Calculated properties

Cu2ZnSnS4 [I-4], Pb substituting for Zn, 1 in 4 | PET-OMat-S (machine-learned potential) | ΔE_sub: 1.62 eV
Be₁₂Pd [I4/mmm, No. 139], Hᵢ[0] center, 52-atom simulation cell, Be-rich chemical potentials | r2SCAN+SOC | E_f: 1.24 eV
Zn₃Zr [P6₃/mmc, No. 194], (0001)-oriented surface, 8.6 Å thick film | DFT (LDA) | density of states within about 0.2 eV of the Fermi energy: 0.564 states/eV per atom
Nb₃ReSe₈ [Cm, No. 8], ultrathin sheet, layer count 1 | rVV10 (remark: doubtful: the gap is so narrow that the bands may be crossed or inverted) | theoretical Eg (direct): 0.218 eV